LAK on r2SCAN geometries predicts that an O atom (bonded to 1 In and 2 Ga; 3.97 Å from the defect) at an O vacancy holding two H (charge 0; as two H on metals; the missing O was bonded to 1 In, 1 Ga and 1 Zn; nearest metals Zn at 2.6 Å, In at 2.6 Å, Ga at 2.7 Å, Zn at 2.9 Å and Zn at 3.2 Å) in low-density a-InGaZnO<sub>4</sub> (ρ = 5.53 g/cm³) (remark: such values missed their lab check; a learned potential made the glass) has a ¹⁷O quadrupolar coupling constant C_Q of 5.16 MHz.